Compound & System & Functional & Remark & Result \\
\hline
isolated V⁰–Tl⁰ atom pair & lowest state found, referenced to the free atoms & scalar-relativistic LDA & not checked against measurements & interatomic potential at 0.3 Å 10334.1 eV; interatomic potential at 0.35 Å 6894.2 eV; interatomic potential at 0.4 Å 4708.4 eV; interatomic potential at 0.45 Å 3320.4 eV; interatomic potential at 0.5 Å 2411.3 eV; interatomic potential at 0.6 Å 1333.4 eV \\
isolated Na⁰–Sc⁰ atom pair & lowest state found, referenced to the free atoms & scalar-relativistic MP2 & not checked against measurements & interatomic potential at 1.5 Å 9.698 eV; interatomic potential at 1.6 Å 6.961 eV; interatomic potential at 1.8 Å 3.918 eV; interatomic potential at 2 Å 2.425 eV; interatomic potential at 2.2 Å 1.606 eV; interatomic potential at 2.4 Å 1.139 eV \\
isolated C⁰–N⁰ atom pair & lowest state found, referenced to the free atoms & scalar-relativistic LDA & not checked against measurements & interatomic potential at 0.05 Å 8780.6 eV; interatomic potential at 0.07 Å 5632.7 eV; interatomic potential at 0.1 Å 3396.6 eV; interatomic potential at 0.125 Å 2405.8 eV; interatomic potential at 0.15 Å 1773.3 eV; interatomic potential at 0.2 Å 1039.8 eV \\
an isolated pair of neutral Mg and As atoms & lowest electronic state found, relative to the separate atoms & scalar-relativistic CCSD(T) & not checked against measurements & interatomic potential at 0.6 Å 471.3 eV; interatomic potential at 0.7 Å 276.9 eV; interatomic potential at 0.8 Å 164.4 eV; interatomic potential at 0.9 Å 101.6 eV; interatomic potential at 1 Å 65.69 eV; interatomic potential at 1.1 Å 44.26 eV \\
isolated C⁰–Se⁰ atom pair & lowest state found, referenced to the free atoms & scalar-relativistic MP2 & not checked against measurements & interatomic potential at 0.4 Å 843.6 eV; interatomic potential at 0.45 Å 602.6 eV; interatomic potential at 0.5 Å 440.2 eV; interatomic potential at 0.6 Å 250.5 eV; interatomic potential at 0.7 Å 152.1 eV; interatomic potential at 0.8 Å 93.74 eV \\
isolated Ca⁰–Ga⁰ atom pair & lowest state found, referenced to the free atoms & scalar-relativistic LDA & not checked against measurements & interatomic potential at 1.1 Å 62.99 eV; interatomic potential at 1.2 Å 41.75 eV; interatomic potential at 1.3 Å 27.92 eV; interatomic potential at 1.4 Å 18.92 eV; interatomic potential at 1.5 Å 12.99 eV; interatomic potential at 1.6 Å 9.020 eV \\
isolated Be⁰–Sb⁰ atom pair & lowest state found, referenced to the free atoms & scalar-relativistic ωB97M-V & not checked against measurements & interatomic potential at 1.5 Å 6.303 eV; interatomic potential at 1.6 Å 3.736 eV; interatomic potential at 1.8 Å 0.788 eV; interatomic potential at 2 Å -0.367 eV; interatomic potential at 2.2 Å -0.677 eV \\
isolated Si⁰–P⁰ atom pair & lowest state found, referenced to the free atoms & scalar-relativistic MP2 & not checked against measurements & interatomic potential at 1.5 Å 2.903 eV; interatomic potential at 1.6 Å -0.125 eV; interatomic potential at 1.8 Å -2.983 eV \\